| formula | symmetry | system | functional | result |
|---|---|---|---|---|
| monoclinic HfSi$_{2}$N$_{4}$ | Cc, No. 9 | - | PBE | volume 11 Å³/atom |
| orthorhombic Co$_{4}$Pt$_{2}$TiNiAl$_{8}$ | Imm2, No. 44 | (001)-plane biaxial strain: +2% | PBE | lattice constant a 6.692 Å; lattice constant b 8.134 Å; lattice constant c 7.882 Å; density 7.340 g/cm³; mean distance to the nearest neighbour 2.510 Å; shortest distance from Ni to its first shell of neighbours 2.422 Å |